DFT results

According to optB88-vdW, the Li_i (q = 0) defect in SrBa2B2O6 (C2/m) (33-atom cell) (remark: doubtful) has a net μ_spin per cell of 0.114 μ_B and a highest spin magnetic moment among all atomic sites of 0.024 μ_B.

At the r²SCAN+rVV10 level, the Co_Al defect in AlLiTe2 (I-42d) (1 in 10) shows a net μ_spin per cell of 4 μ_B and a highest spin magnetic moment among all atomic sites of 2.491 μ_B.

According to LAK, the Zr_Ta defect (site 2 of 2) in MoWTa2O11 (R3m) (1 in 4) has a net μ_spin per cell of 0.998 μ_B and a highest spin magnetic moment among all atomic sites of 0.260 μ_B.

At the DFT-PBEsol level, the S_F defect (site 2 of 4) in BaBr2F8 (I-4) (1 in 32) shows a net μ_spin per cell of 1 μ_B and a highest spin magnetic moment among all atomic sites of 0.430 μ_B.

At the r²SCAN+rVV10 level, the S_N defect in Cd2OsC6N6 (P-31m) (1 in 18) shows a net μ_spin per cell of 1 μ_B and a highest spin magnetic moment among all atomic sites of 0.333 μ_B.

According to r²SCAN+rVV10, the Mn_Cu defect in InCuMg2S4 (I-42m) (1 in 4) (remark: doubtful: the moment doesn't fit the electron count, so bands are partly filled on this k-mesh) has a net μ_spin per cell of 4.512 μ_B and a highest spin magnetic moment among all atomic sites of 4.203 μ_B.

At the PBEsol+SOC level, the Cr_Ge defect in GeCu2O4 (C2/c) (1 in 4) shows a net μ_spin per cell of 0.004 μ_B, a highest spin magnetic moment among all atomic sites of 0.415 μ_B and a magnitude of the largest atomic orbital magnetic moment of 0.025 μ_B.

At the DFT-r2SCAN level, the Zn_Tl defect in AlTl2F5 (Cmcm) (1 in 8) shows a net μ_spin per cell of 1 μ_B and a highest spin magnetic moment among all atomic sites of 0.227 μ_B.

At the DFT-HSE06 level, the Cu_Ni defect in NiPd3Co2 (Cm) (1 in 6) (remark: doubtful: the cells may be in different spin or electronic states, so their differences needn't come from the stated change) shows a net μ_spin per cell of 37.34 μ_B and a highest spin magnetic moment among all atomic sites of 2.469 μ_B.

According to DFT-PBEsol, the P_C defect (6-fold site) in CsC (Pnma) (1 in 16) has a net μ_spin per cell of 1 μ_B and a highest spin magnetic moment among all atomic sites of 0.217 μ_B.

According to DFT-PBEsol, F substituting for O (site 1 of 2) in Na5PuO6 (C2/m) (1 in 18) has a net μ_spin per cell of 4 μ_B and a highest spin magnetic moment among all atomic sites of 1.890 μ_B.

According to r²SCAN+rVV10, Cd substituting for In in NaAg2InCl6 (R3) (1 in 4) (remark: doubtful) has a net μ_spin per cell of 0.250 μ_B and a highest spin magnetic moment among all atomic sites of 0.035 μ_B.